Q: What does r2SCAN+D3(BJ) give for CdI2-type SnSe<sub>2</sub> (uniaxial strain ∥ [0001]: +2%) (remark: without LO-TO splitting)?
A: The top zone-centre optical mode is 252 cm⁻¹.